Relaxed structures from a DFT study of the aqueous cleavage of the In-As bond of In(OH)2(H2O)-AsH2 (a cluster model of InAs) by acid hydrolysis with H3O⁺; 3 further explicit waters, hydrolysis

They can include metastable forms and fragments. Learned potentials proposed many of the starting structures.

An intermediate (1 As, 15 H, 1 In and 7 O atoms, charge +1, singlet), relaxed in B3LYP-D4 in a continuum of water:
24
pbc="F F F"
O -0.693 0.333 2.111
In 0.011 -0.049 -0.081
O 1.134 1.972 0.024
O -1.174 -2.026 0.04
As 0.807 -0.56 -2.649
O 2.909 1.144 1.84
O 1.62 -0.967 0.903
O -1.767 0.971 -0.535
O -3.574 -0.948 -0.422
H -1.208 1.152 2.208
H 1.854 1.869 0.708
H -2.143 -1.802 -0.05
H -1.073 -2.471 0.897
H 1.601 0.508 -3.349
H 1.694 -1.755 -2.866
H 0.043 0.415 2.74
H -0.27 -0.82 -3.665
H 2.548 0.258 1.533
H 2.128 -1.488 0.264
H 3.842 1.153 1.58
H 0.565 2.697 0.329
H -1.702 1.348 -1.425
H -4.152 -0.809 0.343
H -2.999 -0.125 -0.48

The products' complex (1 As, 15 H, 1 In and 7 O atoms, charge +1, singlet), relaxed in B3LYP-D4 in a continuum of water:
24
pbc="F F F"
O -1.045 -1.013 0.375
In 0.749 -0.166 0.984
O 2.519 0.54 1.753
O -0.234 1.902 1.049
As -2.272 1.877 -1.658
O 0.115 -0.472 3.181
O 1.384 0.158 -1.191
O 1.559 -2.331 0.914
O -0.582 -1.307 -2.235
H -1.76 -0.368 0.484
H 3.074 0.867 1.029
H 0.41 2.631 1.015
H -0.834 2.038 0.279
H -1.657 1.547 -3.01
H -3.302 0.76 -1.725
H -3.214 2.935 -2.215
H -0.419 -1.27 3.331
H 0.857 -0.531 3.807
H 2.274 -0.173 -1.391
H 0.749 -0.368 -1.758
H 2.526 -2.382 0.821
H 1.2 -2.867 0.186
H -0.9 -1.253 -1.286
H -1.198 -0.754 -2.739

The reactants' complex (1 As, 15 H, 1 In and 7 O atoms, charge +1, singlet), relaxed in B3LYP-D4 in a continuum of water:
24
pbc="F F F"
O -0.95 -0.955 -0.48
In 0.552 0.017 0.636
O -1.106 1.547 1.294
O 1.915 -1.743 -0.352
As 2.496 0.911 2.101
O -0.228 -1.499 2.361
O 0.814 1.312 -1.316
O -3.06 0.629 -0.298
O -0.156 -0.566 -2.98
H -1.058 -1.871 -0.183
H -1.93 1.372 0.761
H 1.676 -1.896 -1.281
H 2.856 -1.504 -0.368
H 3.453 0.943 0.911
H 2.064 2.359 1.876
H -3.798 0.206 0.167
H -1.195 -1.585 2.405
H 0.042 -1.204 3.246
H 1.744 1.549 -1.459
H 0.545 0.75 -2.091
H -0.85 2.464 1.109
H -2.366 -0.086 -0.413
H -0.556 -0.835 -2.102
H -0.904 -0.316 -3.542
